Computed values

DFT-r2SCAN run on orthorhombic Sc2Mg5In (Amm2, No. 38) finished: imaginary dielectric function ε2 (interband only) at 3 eV = 11, imaginary dielectric function ε2 (interband only) at 5 eV = 4.9
DFT-r2SCAN run on tetragonal Y2NiAuAl6 (P4mm, No. 99) finished: imaginary dielectric function ε2 (interband only) at 3 eV = 16, imaginary dielectric function ε2 (interband only) at 5 eV = 7.5
DFT-r2SCAN run on tetragonal Ta5As4 (I4/m, No. 87) finished: imaginary dielectric function ε2 (interband only) at 3 eV = 13, imaginary dielectric function ε2 (interband only) at 5 eV = 12
r²SCAN+rVV10 run on tetragonal CuAuTe2 (I-42d, No. 122) finished: imaginary dielectric function ε2 (interband only) at 0.5 eV = 44, imaginary dielectric function ε2 (interband only) at 0.75 eV = 25, imaginary dielectric function ε2 (interband only) at 1 eV = 15, imaginary dielectric function ε2 (interband only) at 1.25 eV = 7.2, imaginary dielectric function ε2 (interband only) at 1.5 eV = 4.1, imaginary dielectric function ε2 (interband only) at 2 eV = 1.5
DFT-r2SCAN run on trigonal Ca3Pt9B2As (P-3m1, No. 164) finished: imaginary dielectric function ε2 (interband only) at 0.5 eV = 46, imaginary dielectric function ε2 (interband only) at 0.75 eV = 41, imaginary dielectric function ε2 (interband only) at 1 eV = 36, imaginary dielectric function ε2 (interband only) at 1.25 eV = 30, imaginary dielectric function ε2 (interband only) at 1.5 eV = 27, imaginary dielectric function ε2 (interband only) at 2 eV = 23
DFT-r2SCAN run on tetragonal Ba2AgIn3Ga4 (P-4m2, No. 115) finished: imaginary dielectric function ε2 (interband only) at 3 eV = 16, imaginary dielectric function ε2 (interband only) at 5 eV = 5.1
DFT-r2SCAN run on YScMg4Zn2 (P-4m2) finished: imaginary dielectric function ε2 (interband only) at 3 eV = 17, imaginary dielectric function ε2 (interband only) at 5 eV = 5.1
DFT-r2SCAN run on Ti4RhIr (P4/mmm) finished: imaginary dielectric function ε2 (interband only) at 0.5 eV = 45, imaginary dielectric function ε2 (interband only) at 0.75 eV = 48, imaginary dielectric function ε2 (interband only) at 1 eV = 46, imaginary dielectric function ε2 (interband only) at 1.25 eV = 35, imaginary dielectric function ε2 (interband only) at 1.5 eV = 29, imaginary dielectric function ε2 (interband only) at 2 eV = 34
DFT-r2SCAN run on hexagonal MnIrSi (P-62m, No. 189) finished: imaginary dielectric function ε2 (interband only) at 3 eV = 15, imaginary dielectric function ε2 (interband only) at 5 eV = 8.7
DFT-r2SCAN run on FeCo2Pt (I-4m2) finished: imaginary dielectric function ε2 (interband only) at 0.5 eV = 73, imaginary dielectric function ε2 (interband only) at 0.75 eV = 39, imaginary dielectric function ε2 (interband only) at 1 eV = 33, imaginary dielectric function ε2 (interband only) at 1.25 eV = 25, imaginary dielectric function ε2 (interband only) at 1.5 eV = 24, imaginary dielectric function ε2 (interband only) at 2 eV = 25
DFT-r2SCAN run on orthorhombic Ag2GaS3 (Imm2, No. 44) finished: imaginary dielectric function ε2 (interband only) at 0.5 eV = 17, imaginary dielectric function ε2 (interband only) at 0.75 eV = 24, imaginary dielectric function ε2 (interband only) at 1 eV = 6.6, imaginary dielectric function ε2 (interband only) at 1.25 eV = 3.5, imaginary dielectric function ε2 (interband only) at 1.5 eV = 0.70, imaginary dielectric function ε2 (interband only) at 2 eV = 0.74
DFT-r2SCAN run on tetragonal NiIr4CuGa2 (P4/mmm, No. 123) finished: imaginary dielectric function ε2 (interband only) at 3 eV = 15, imaginary dielectric function ε2 (interband only) at 5 eV = 7.0